Simulation summary

zinc orthosilicate-V, at 600 K by r2SCAN meta-GGA -> frequency below which heat is carried in 100 nm grains (50%) 77 cm-1, frequency below which heat is carried in 100 nm grains (90%) 395 cm-1
La2OSe2 [P21/c], at 600 K by r2SCAN meta-GGA -> frequency below which heat is carried in 100 nm grains (50%) 44 cm-1, frequency below which heat is carried in 100 nm grains (90%) 124 cm-1
tetragonal Ba2ClCsS4Sn [I4/mcm], at 300 K by r2SCAN+rVV10 -> frequency below which heat is carried in 100 nm grains (50%) 41 cm-1, frequency below which heat is carried in 100 nm grains (90%) 113 cm-1
rhombohedral zinc fluorogermanate [R-3], at 300 K by r2SCAN meta-GGA -> frequency below which heat is carried in 100 nm grains (50%) 70 cm-1, frequency below which heat is carried in 100 nm grains (90%) 178 cm-1
tetragonal AgAlS4Si [I-4], at 300 K by r2SCAN meta-GGA -> frequency below which heat is carried in 100 nm grains (50%) 46 cm-1, frequency below which heat is carried in 100 nm grains (90%) 233 cm-1
monoclinic MnO8P2Ti [P21/m], at 300 K by r2SCAN+U -> frequency below which heat is carried in 100 nm grains (50%) 80 cm-1, frequency below which heat is carried in 100 nm grains (90%) 257 cm-1
K3CeY2Se6 [C2/m], at 300 K by r2SCAN+rVV10 -> frequency below which heat is carried in 100 nm grains (50%) 71 cm-1, frequency below which heat is carried in 100 nm grains (90%) 136 cm-1
rhombohedral potassium lutetium sulfide [R-3m], at 600 K by r2SCAN meta-GGA -> frequency below which heat is carried in 100 nm grains (50%) 68 cm-1, frequency below which heat is carried in 100 nm grains (90%) 131 cm-1
monoclinic AgAsO4 [C2/c], at 300 K by r2SCAN meta-GGA -> frequency below which heat is carried in 100 nm grains (50%) 76 cm-1, frequency below which heat is carried in 100 nm grains (90%) 214 cm-1
Zn5Al2S8 [I-4m2], at 300 K by r2SCAN meta-GGA -> frequency below which heat is carried in 100 nm grains (50%) 63 cm-1, frequency below which heat is carried in 100 nm grains (90%) 111 cm-1
rhombohedral MnO6Sc2Sn [R3], at 300 K by r2SCAN+U -> frequency below which heat is carried in 100 nm grains (50%) 89 cm-1, frequency below which heat is carried in 100 nm grains (90%) 223 cm-1
BiCrGeO6 [P42nm], at 600 K by r2SCAN+U -> frequency below which heat is carried in 100 nm grains (50%) 93 cm-1, frequency below which heat is carried in 100 nm grains (90%) 237 cm-1
VMoF6 [R-3], at 300 K by r2SCAN+U -> frequency below which heat is carried in 100 nm grains (50%) 80 cm-1, frequency below which heat is carried in 100 nm grains (90%) 224 cm-1
orthorhombic Nb2O10TiU [Fddd], at 300 K by r2SCAN meta-GGA -> frequency below which heat is carried in 100 nm grains (50%) 75 cm-1, frequency below which heat is carried in 100 nm grains (90%) 367 cm-1
TaCl4 [C2/m], at 600 K by r2SCAN+rVV10 -> frequency below which heat is carried in 100 nm grains (50%) 49 cm-1, frequency below which heat is carried in 100 nm grains (90%) 141 cm-1
rhombohedral Ba8Sb6Sr [R-3], at 600 K by r2SCAN+rVV10 -> frequency below which heat is carried in 100 nm grains (50%) 28 cm-1, frequency below which heat is carried in 100 nm grains (90%) 89 cm-1
monoclinic Ag3P11 [Cm], at 600 K by r2SCAN meta-GGA -> frequency below which heat is carried in 100 nm grains (50%) 37 cm-1, frequency below which heat is carried in 100 nm grains (90%) 184 cm-1
orthorhombic Al5As3S3 [Pmm2], at 600 K by r2SCAN meta-GGA -> frequency below which heat is carried in 100 nm grains (50%) 78 cm-1, frequency below which heat is carried in 100 nm grains (90%) 148 cm-1
SrSc2F8 [C2/m], at 300 K by r2SCAN meta-GGA -> frequency below which heat is carried in 100 nm grains (50%) 99 cm-1, frequency below which heat is carried in 100 nm grains (90%) 310 cm-1
triclinic Mn2Se4W [P1], at 600 K by r2SCAN meta-GGA -> frequency below which heat is carried in 100 nm grains (50%) 34 cm-1, frequency below which heat is carried in 100 nm grains (90%) 64 cm-1
tetragonal As4BeSi2Zn [I-4], at 600 K by r2SCAN meta-GGA -> frequency below which heat is carried in 100 nm grains (50%) 74 cm-1, frequency below which heat is carried in 100 nm grains (90%) 156 cm-1
monoclinic Rb2Se4Te [C2/m], at 300 K by r2SCAN+rVV10 -> frequency below which heat is carried in 100 nm grains (50%) 38 cm-1, frequency below which heat is carried in 100 nm grains (90%) 102 cm-1
trigonal O9Sr4Ta2 [P-3c1], at 300 K by r2SCAN meta-GGA -> frequency below which heat is carried in 100 nm grains (50%) 51 cm-1, frequency below which heat is carried in 100 nm grains (90%) 222 cm-1
hexagonal Ag2F6Hf [P-62m], at 300 K by r2SCAN meta-GGA -> frequency below which heat is carried in 100 nm grains (50%) 81 cm-1, frequency below which heat is carried in 100 nm grains (90%) 249 cm-1
orthorhombic BaGeO4Sr [P212121], at 300 K by r2SCAN meta-GGA -> frequency below which heat is carried in 100 nm grains (50%) 50 cm-1, frequency below which heat is carried in 100 nm grains (90%) 284 cm-1
AgIn3Sb2Te2 [P-4m2], at 600 K by r2SCAN+rVV10 -> frequency below which heat is carried in 100 nm grains (50%) 37 cm-1, frequency below which heat is carried in 100 nm grains (90%) 78 cm-1
monoclinic CaCuO3Sr [C2/m], at 300 K by r2SCAN meta-GGA -> frequency below which heat is carried in 100 nm grains (50%) 99 cm-1, frequency below which heat is carried in 100 nm grains (90%) 272 cm-1
triclinic CaCoO7P2 [P-1], at 600 K by r2SCAN+U -> frequency below which heat is carried in 100 nm grains (50%) 106 cm-1, frequency below which heat is carried in 100 nm grains (90%) 954 cm-1
rhombohedral ytterbium orthoborate [R-3c], at 600 K by r2SCAN meta-GGA -> frequency below which heat is carried in 100 nm grains (50%) 75 cm-1, frequency below which heat is carried in 100 nm grains (90%) 215 cm-1
tetragonal Cd4S2SeTe [I-42m], at 300 K by r2SCAN+rVV10 -> frequency below which heat is carried in 100 nm grains (50%) 36 cm-1, frequency below which heat is carried in 100 nm grains (90%) 96 cm-1
tetragonal Bi2IO4Tb [P4/mmm], at 600 K by r2SCAN meta-GGA -> frequency below which heat is carried in 100 nm grains (50%) 71 cm-1, frequency below which heat is carried in 100 nm grains (90%) 317 cm-1
hexagonal molybdenum(IV) telluride [P-6m2], at 600 K by r2SCAN+rVV10 -> frequency below which heat is carried in 100 nm grains (50%) 61 cm-1, frequency below which heat is carried in 100 nm grains (90%) 99 cm-1